Simulation summary

We ran r2SCAN meta-GGA on an O atom (bonded to 1 Ga and 2 Zn; 3.39 Å from the defect) at interstitial H (charge -1; as H on metal; nearest metals Zn at 1.7 Å, Ga at 1.7 Å, Ga at 3.1 Å, Ga at 3.4 Å and Zn at 3.5 Å) in amorphous phase of In-Ga-Zn-O with 2:2:1 cation stoichiometry (remark: such values missed their lab check; a learned potential made the glass; usually not the lowest form at this charge) and found that its ¹⁷O quadrupole coupling C_Q (eQV_zz/h) is 3.81 MHz and its η$_Q$ is 0.65. When a C atom (bonded to 3 H and C; 4.5 Å above the adsorbate-free surface's top heavy atom) of intact adsorbed acetylacetone (enol) on (0001) face of ruthenium with 25% of its hcp hollows filled by oxygen in a 2×2 superstructure (coverage 0.99 per nm²) is calculated with r2SCAN ΔSCF on r2SCAN+rVV10 geometries (remark: not checked against measurements), the initial-state part of the C 1s shift (relative to C bonded to 3 H and C in gaseous Hacac, 1.49 Å from its heavy neighbour, after adding the adsorbate-free surface's work function) is 1.37 eV. When an H on metal at an O vacancy holding two H (charge +2) in a-InGaZnO$_4$ at a low density of 5.53 g/cm³ is calculated with r2SCAN meta-GGA (remark: such values missed their lab check, which had only other elements; a learned potential made the glass; some sites include a lasting rearrangement of the glass), the absolute ²H quadrupole coupling constant C_Q, averaged over 8 sites is 0.059 MHz, the magnitude of the ²H NQCC C_Q, lowest of 8 sites is 0.030 MHz, the unsigned quadrupolar coupling C_Q of the ²H nucleus, greatest value among 8 sites is 0.077 MHz and the 1σ scatter of absolute ²H C_Q values over 8 sites is 0.015 MHz. We ran ωB97X-D3(BJ) on the reactant complex of the gas-phase reaction MoOF4 + SiF(OH)(OSiH3)2 → MoO(OSiF(OSiH3)2)F3 + HF (singlet; second reactant: a molecular model of a silanol beside a fluoride; surface modeled: silica) and found that its r_H–F (bond formed during the reaction) is 2.58 Å and its Mayer bond order (MBO) of the H–F bond created during the reaction is 0.00. When Al(C2H5)2Cp adsorbed on Al-terminated θ-CuAl2(001) is calculated with RPBE//rev-vdW-DF2 (remark: the same calculation in rev-vdW-DF2 missed its lab check), the formation energy (against Al(C2H5)2Cp(g)) is 0.55 eV and the formation energy referenced to solid Al and gas-phase CH$_4$ and H$_2$ is 10.29 eV. We ran r2SCAN+rVV10 on MeOH adsorbed on bare TiN(111), ending in Ti (coverage 1.08 per nm², intact) (remark: the slab's magnetism is unchecked; the slab's magnetism is probably much exaggerated; at best metastable, as a reacted form is lower in r2SCAN+rVV10) and found that its shortest adsorbate–surface O–Ti distance is 2.29 Å, its maximum change in C–O bond length upon adsorption is 0.047 Å, its maximum change in O–H bond length upon adsorption is 0.027 Å and its maximum change in C–H bond length upon adsorption is -0.007 Å. When the reaction SiH2Br2(g) → SiH2Br* + Br* (dissociative adsorption) at the two atoms of one dimer (bare Si and bare Si) on otherwise Cl-covered Si(001)-2×1 (2.36 nm² cell) is calculated with r2SCAN+rVV10 (remark: not checked against measurements), the reactant adsorption energy (negative if bound) is -0.78 eV and the final-state energy referenced to the separated reactants is -2.42 eV. We ran HSE06 on r2SCAN geometries on an O atom (bonded to 2 Ga and 2 Zn; to 2 Ga and 1 Zn without the defect; 3.43 Å from the defect) at an O vacancy (charge +2; the missing O was bonded to 1 Ga and 3 Zn; nearest metals Zn at 2.0 Å, Zn at 2.5 Å, Zn at 2.7 Å, Ga at 2.8 Å and Ga at 3.1 Å) in amorphous In-Ga-Zn oxide (In:Ga:Zn = 1:3:6) (remark: such values missed their lab check; a learned potential made the glass; includes a lasting rearrangement of the glass) and found that its ¹⁷O quadrupole coupling C_Q (eQV_zz/h) is 3.80 MHz. We ran ωB97M-V/C-PCM//B3LYP-D4 on the Si-N hydrolysis reaction, assisted by H$_2$PO$_4$⁻, in aqueous etching of silicon nitride (modeled as a Si(OH)$_3$-NHSiH$_3$ cluster) (3 further explicit waters, etchant at 1 mol/L, associative path) (remark: this method missed its lab check; in ωB97M-V/SMD it lies below a neighboring minimum, so is no barrier from that side) and found that its ΔG(separated reactants → TS2) at 25 °C (H transfer) is 33.8 kJ mol⁻¹. When the reaction 2 Sb (top layer) → Sb2(g) + a dimer vacancy (desorption of a group V dimer) at the two atoms of one dimer (bare Sb and bare Sb) on clean 2×1 Ge(001) with all top-layer sites occupied by antimony (2.56 nm² cell) is calculated with RPBE//r2SCAN+rVV10 (remark: not checked against measurements; for the first to leave a perfect terrace; no saddle was found), the energy barrier is 3.15 eV. When cyclo-CH$_2$CH$_2$CH$_2$CHCH adsorbed on Rh(211) is calculated with optB88-vdW//rev-vdW-DF2 (remark: the same calculation in rev-vdW-DF2 missed its lab check), the energy of adsorption (negative = exothermic) is -1.86 eV and the formation energy (reference species: CH$_4$(g), H$_2$(g)) is 2.94 eV. We ran HSE06 on r2SCAN geometries on a Ga atom (neighbours O at 1.81, 1.84, 1.93 and 2.14 Å; H at 1.72 Å; nearest metal Ga at 2.78 Å; 1.72 Å from the defect) at an O vacancy holding one H (charge +1; as H on metal; the missing O was bonded to 4 Ga; nearest metals Ga at 1.8 Å, Ga at 2.0 Å, Ga at 2.2 Å, Ga at 2.2 Å and Ga at 3.3 Å) in a-In-Ga-O (cation ratio In:Ga = 1:2) (remark: such values missed their lab check; a learned potential made the glass) and found that its ⁷¹Ga C_Q is -26.9 MHz and its η$_Q$ is 0.51. We ran transition-state theory on rev-vdW-DF2//r2SCAN+rVV10 (no better than guessing on published processes) on the initial uptake of dichlorobis(cyclopentadienyl)hafnium after the inhibitor acetylacetone (enol) (100 Pa; a full layer wherever it stays) on clean copper (111) versus OH-terminated amorphous SiO$_2$ (4.1 OH/nm²) (precursor at 10 Pa) (remark: this method missed its lab check on sticking probabilities; first steps on ideal surfaces, not a film's selectivity; one patch of a glass that a learned potential made; the limits are for a further step that takes 1 s or no time; the reference surface relaxed to a lower form; the slab has a lower form; this approach missed its lab check on selectivity; uptake on Cu(111) may be too low; uptake on SiO2 may be too low) and found that its lower limit of log10 of the uptake-rate ratio Cu(111)/SiO$_2$ at 150 °C is -6.3, its lower limit of log10 of the uptake-rate ratio Cu(111)/SiO$_2$ at 250 °C is -6.2, its lower limit of log10 of the uptake-rate ratio Cu(111)/SiO$_2$ at 350 °C is -4.9, its upper end of the range of log10(rate on Cu(111) / rate on SiO$_2$) for uptake at 150 °C is 0.6, its upper end of the range of log10(rate on Cu(111) / rate on SiO$_2$) for uptake at 250 °C is 0.8 and its upper end of the range of log10(rate on Cu(111) / rate on SiO$_2$) for uptake at 350 °C is 1.0. When B2 RuGa (averaged over orientations, single crystal with fully diffuse surfaces) is calculated with r2SCAN+SOC + a Boltzmann size-effect model (remark: not checked against measurements; its bulk resistivity comes from a calculation that missed its lab check), the 295 K resistivity of a 5 nm-thick film is 16.5 micro-ohm cm, the 295 K resistivity of a 10 nm-thick film is 13.5 micro-ohm cm, the 295 K resistivity of a 20 nm-thick film is 12.0 micro-ohm cm and the 295 K resistivity of a 50 nm-thick film is 11.1 micro-ohm cm. We ran rev-vdW-DF2//r2SCAN+rVV10 on AlCl3 on hydroxylated m-ZrO2(-111) (2.3 terminal OH, 2.3 bridging OH, 2.3 H2O per nm²) (coverage 0.75 per nm², intact) (remark: not checked against measurements; distant slab atoms move, so it may depend on the cell's size; counts from the monomer, though the vapour can be largely dimers; a bond of the surface opens) and found that its adsorption energy, defined as E(adsorbate/surface) − E(surface) − E(free adsorbate) is -2.99 eV. When the gas-phase reaction SiMe3(NC4H8) + NH3 → SiMe3(NH2) + pyrrolidine (NC4H8: pyrrolidino) is calculated with transition-state theory on ωB97M-V//PBE0-D3(BJ) (remark: not checked against measurements; the barrier from the reactants' complex may be much higher), the log10 of the rate per molecule in s⁻¹ at a co-reactant partial pressure of 100 Pa and 200 °C is -13.2, the log10 of the rate per molecule in s⁻¹ at a co-reactant partial pressure of 100 Pa and 300 °C is -10.5 and the log10 of the rate per molecule in s⁻¹ at a co-reactant partial pressure of 100 Pa and 400 °C is -8.6. When a C atom (in C9H15Pt; bonded to H, 2 C and Pt, and to Ir of the surface; one of 2 alike) of the adsorbed product of the step Pt(MeCp)Me3 → C9H15Pt* + H* (Pt(MeCp)Me3 dissociates at a C-H bond of the ring's methyl) on clean (111) surface of iridium (coverage 0.98 per nm²) is calculated with r2SCAN ΔSCF on r2SCAN+rVV10 geometries (remark: not checked against measurements; the product may have lower forms), the core-level C 1s binding-energy shift (relative to C bonded to H, 2 C and Pt in gaseous Pt(MeCp)Me3, 1.43, 1.43 and 2.33 Å from its heavy neighbours, after adding the adsorbate-free surface's work function) is 0.25 eV, the initial-state part of the C 1s shift (relative to C bonded to H, 2 C and Pt in gaseous Pt(MeCp)Me3, 1.43, 1.43 and 2.33 Å from its heavy neighbours, after adding the adsorbate-free surface's work function) is 2.41 eV and the final-state (screening) part of the C 1s shift (relative to C bonded to H, 2 C and Pt in gaseous Pt(MeCp)Me3, 1.43, 1.43 and 2.33 Å from its heavy neighbours, after adding the adsorbate-free surface's work function) is -2.16 eV. We ran PBEsol + transition-state theory with r2SCAN vibrations on Zr–vacancy pair on the Al sublattice in Zr$_4$Al$_3$ (space group No. 191) (remark: the same calculation in r2SCAN missed its lab check on diffusion in compounds) and found that its log10 of the basal-plane defect diffusion coefficient in cm²/s at 300 °C is -19.2. We ran DFT (PBEsol) on interstitial O in a stack of amorphous Ta2O5 between TiN(001) electrodes with 5.2 more O per nm² (1.8 Å from the electrode's outer plane at interface 2, 8.6×10¹³ per cm²) (remark: one site in one model; includes another atom's leaving its site; not checked against measurements) and found that its E^f at E$_F$ of the metal electrode, vs. O$_2$ molecules is -2.28 eV. We ran r2SCAN+rVV10 on an MFM capacitor at 0 V (ferroelectric: tetragonal P4mm PbTiO$_3$ (001), both electrodes: V (001)) (17 cation planes thick, ending in PbO, bcc V strained to fit the film, abrupt single-domain model, planes counted from the interface that the polarization points away from) (remark: not checked against measurements; the electrode is strained by up to 7.9%) and found that its layer-averaged cation Bader charge (cation layer 1) is 1.25 e, its layer-averaged cation Bader charge (cation layer 2) is 2.28 e, its layer-averaged cation Bader charge (cation layer 3) is 1.42 e, its layer-averaged cation Bader charge (cation layer 4) is 2.28 e, its layer-averaged cation Bader charge (cation layer 5) is 1.42 e and its layer-averaged cation Bader charge (cation layer 6) is 2.28 e. When BaZn$_2$Sn$_2$ (space group No. 129) (r2SCAN structure) is calculated with r2SCAN meta-GGA, the ρ₀λ product along a (constant mean free path approximation) is 17.3 ×10⁻¹⁶ Ω m², the ρ₀λ product along c (constant mean free path approximation) is 94.2 ×10⁻¹⁶ Ω m² and the product of bulk resistivity and electron mean free path ρ$_{0λ}$ (constant λ, conductivity averaged over directions) is 23.8 ×10⁻¹⁶ Ω m². When a Si atom (bonded to 2 H and 2 N, and to 2 Ni of the surface) of intact adsorbed SiH2(NMe2)2 on bare (010) surface of NiSi (space group Pnma, b < a and b < c) (coverage 0.89 per nm²) is calculated with r2SCAN+rVV10 (remark: the thin slab distorts; the surface is metastable, as it has a lower form), the height along the surface normal, measured from the adsorbate-free slab's topmost heavy atom is 2.0 Å. We ran HSE06 ΔSCF on r2SCAN+rVV10 geometries on a C atom (bonded to 3 H and Hf) of intact adsorbed Hf(MeCp)2Me(OMe) on dehydrated amorphous SiO$_2$ surface exposing strained silicon atoms and bearing 1.4 free OH groups per square nanometer (coverage 0.69 per nm²) (remark: its lab check passed, but had no case like this; one small patch, and a learned potential made the glass; the surface is metastable, as it has a lower form) and found that its C 1s XPS binding energy referred to the vacuum level of the surface before adsorption and calibrated to a single measured peak is 288.20 eV. We ran r2SCAN+rVV10 on Pca21-phase ZrO$_2$ with silicon on 6.25% of its cation sites and charge-uncompensated vacancies on 3.12% of its O sites (stress-free, one quasi-random Zr30Si2O62 cell, single domain, axis 1 the long one and 3 along the polarization as counted from fluorite) and found that its clamped-ion piezoelectric constant e33 is 0.56 C m⁻², its ion-relaxation contribution to e33 is -1.88 C m⁻² and its clamped-ion elastic stiffness C33 is 433 GPa. When gaseous ZnMe(vinyl)⁺ (doublet, cation of: methyl(vinyl)zinc) is calculated with ωB97X-D3(BJ), the zero-point energy is 2.033 eV. When NbPtGe (space group No. 62) (r2SCAN structure, axes b < a < c) is calculated with r2SCAN+SOC, the ⟨v$_F$⟩ is 2.78 ×10⁵ m/s. When the gas-phase reaction CH3CH(CH3)NHCCH → CH3CHNHCCH + CH3 is calculated with ωB97M(2)//PBE0-D3(BJ) (remark: not checked against measurements), the Δ$_r$H(298 K) is 358.1 kJ mol⁻¹. We ran LAK on L12 YIn$_3$ (remark: not checked against measurements) and found that its Sharvin conductance per unit area through the (001) plane is 0.645 ×10¹⁵ S/m², its Sharvin conductance per unit area through the (110) plane is 0.644 ×10¹⁵ S/m², its Sharvin conductance per unit area through the (111) plane is 0.631 ×10¹⁵ S/m² and its mean ballistic G/A, averaged over all planes is 0.644 ×10¹⁵ S/m². We ran r2SCAN+rVV10 on HF adsorbed on Mo(110)-(2×1)-O with 0.5 ML O in threefold hollows (coverage 0.89 per nm², intact) (remark: at best metastable, as a reacted form is lower in r2SCAN+rVV10) and found that its E$_{def}$(surface) is 0.10 eV, its adsorbate distortion energy is 0.10 eV, its interaction energy of the strained adsorbate and surface in the distortion/interaction analysis is -0.71 eV, its adsorption energy contribution from nonlocal vdW correlation is -0.11 eV, its adsorption ΔZPE is 0.06 eV and its highest normal-mode wavenumber of the adsorbate in the harmonic approximation is 2858 1/cm. We ran r2SCAN+rVV10 on rev-vdW-DF2 geometries on single Bi atom on freestanding 1H-NbS$_2$ monolayer with an S divacancy formed by removing the top and bottom S atoms of one column (remark: this method missed its lab check; noisy, as this method makes the sheet falsely magnetic) and found that its binding energy at the most stable site, relative to the free atom (positive = bound) is 2.99 eV, its ΔE$_{TS}$ for atom permeation, referenced to the gas-phase atom is -1.00 eV, its relative energy of the deepest site (zero: adatom on pristine sheet) is -0.90 eV and its E$_{TS}$ for penetration vs. adatom on the pristine sheet is 1.08 eV. When a substitutional C impurity at the As site in alpha-As$_2$Te$_3$ (on the 4i site with 3 Te neighbours at a mean 2.67 Å) is calculated with HSE06 hybrid DFT (remark: a lower state may be missing; this method missed its lab check), the highest stable defect charge state is 1 e and the lower end of the stable charge-state range is 0.00 e. We ran HISS on Co at an interstitial site in baddeleyite-type HfO$_2$ (net spin 1 μB at charge +2 and 2 μB at charge +1) (remark: a lower electronic state was found; such values missed their lab check) and found that its vertical optical emission energy, conduction band to defect, charge +2 before capture is 1.49 eV and its vertical photoionisation energy for electron release from charge state +1 is 4.36 eV.